Computed values

We ran AM05 on VH₄O₂Cl₂ in C2/m (remark: not the ground state) and found that its enthalpy of formation is -1.1 eV per atom.
We ran r2SCAN on Zr3MnIn6 in Pm and found that its enthalpy of formation is -0.3 eV per atom.
We ran MACE-MPA-0 (machine-learned potential) on CoOs₃Ga in Cm and found that its enthalpy of formation is 0.2 eV per atom.
We ran r2SCAN on CoPt2Ni3 in P3m1 and found that its enthalpy of formation is 0.0 eV per atom.
When Co₄Fe₄PdPt₃Ni₄ in C2/m is calculated with PBEsol, the enthalpy of formation is 0.0 eV per atom.
We ran SevenNet-0 (machine-learned potential) on Ni₂Ag₂In₅Bi in P3m1 and found that its enthalpy of formation is 0.0 eV per atom.
We ran HSE06 on Mg₂Cd₄Se₅Te in Cm and found that its enthalpy of formation is -0.9 eV per atom.
When BiSb₅Se₉ in Cm is calculated with rev-vdW-DF2, the enthalpy of formation is -0.3 eV per atom.